Crystal	Space group	Case	Theory	Remark	Result
AgBi2LiSe4	P2/m	neutral point defect Vac_{Bi} (site 2 of 2), 32-atom host supercell	r2SCAN+SOC	-	computed largest energy gap near the Fermi level 0.398 eV; computed energy gap between occupied and unoccupied states 0.000 eV
Ca6GaZn	I4/mmm	neutral point defect Vac_{Zn}, 32-atom host supercell	HSE06	-	D(E) averaged from about 0.4 eV below to about 0.4 eV above EF 0.652 states/eV per atom
B2Fe2Ho(100) surface	I4/mmm	3.6-Å-thick slab	PBEsol	-	net spin moment 1.45 μB/atom
GaIn2O6Sc	Cm	neutral point defect O_{i}, 30-atom supercell, referenced to the pure elements	r2SCAN	-	formation enthalpy 1.26 eV
Al3PSb2	P3m1	-	r2SCAN	-	unit cell dimension a 4.203 angstrom; unit-cell parameter c 20.64 angstrom
B2Fe3U	P6/mmm	-	HSE06	-	D(E) averaged from about 0.4 eV below to about 0.4 eV above EF 0.239 states/eV per atom
2H-CuO2Y(11-20) surface	-	5.3-Å-thick slab	PBEsol	-	electron affinity 1.98 eV
Cr3N8W5	P3m1	point defect C_{N} (site 1 of 8), 12.5% C substitution	r2SCAN	-	D(E) averaged from about 0.4 eV below to about 0.4 eV above EF 0.429 states/eV per atom; spin polarization near the Fermi level 10.67 %; total magnetic moment per cell 5.695 Bohr magnetons; maximum site-projected spin moment 1.817 Bohr magnetons
CoNi2PdTe6	R3	point defect Mn_{Ni} (next to 1 Pd and 6 Te), sublattice concentration 1/6	r2SCAN	doubtful: it relaxed to a cell whose proportions differ from the given one's by over 8%	D(E) averaged from about 0.4 eV below to about 0.4 eV above EF 0.591 states/eV per atom; spin polarization near the Fermi level -4.88 %; total magnetic moment per cell 5.696 Bohr magnetons; maximum site-projected spin moment 3.821 Bohr magnetons
MgYZn4	P6/mmm	point defect Al_{Mg}, sublattice concentration 1/6	PBEsol	-	D(E) averaged from about 0.4 eV below to about 0.4 eV above EF 0.429 states/eV per atom
Al2WZn	I-4m2	-	PET-MAD-S 1.6 (machine-learned potential)	-	E_f -0.11 eV atom⁻¹
F6LiRbRu(11-20) surface	P312	10.6-Å-thick slab	PBEsol	-	E_vac − E_VBM 5.95 eV
IrMg3Zn8	Cm	neutral point defect Vac_{Zn} (site 3 of 4), 36-atom supercell, referenced to the pure elements	PBEsol	doubtful: a label or description may not fit the structure that was computed	formation enthalpy 0.18 eV
NiPt3	-	thin film exposing the (100) face, t ≈ 8 Å, outermost Ni atoms replaced with Co	r2SCAN	-	net spin moment 0.63 μB/atom
HfMgPdPt	F-43m	-	r2SCAN	-	D(E) averaged from about 0.2 eV below to about 0.2 eV above EF 0.492 states/eV per atom; average electron speed at the Fermi level 6.582 10⁵ m/s
Au3Bi2Sb(100) surface	Cmcm	6.8-Å-thick slab	r2SCAN	-	E_surf 0.52 J/m2